DFT results

crystal & case & method & remark & O 1s BE shift (initial state only) vs. mean O BE of the defect-free film [eV] & O 1s binding energy shift in the initial-state approximation, relative to the same atom without the defect [eV] \\
\hline
non-crystalline InGaZnO$_4$ & O atom (bonded to 2 In and 2 Zn; 3.89 Å from the defect) at interstitial H (charge +1; as a hydroxyl; nearest metals Zn at 2.2 Å, In at 2.5 Å, In at 2.6 Å, Ga at 2.6 Å and In at 2.7 Å) & r²SCAN & not checked against measurements; a learned potential made the glass; without the cell's charged background, about 0.2 eV higher per unit of positive charge; with the core hole its sign may differ & 0.10 & 0.01 \\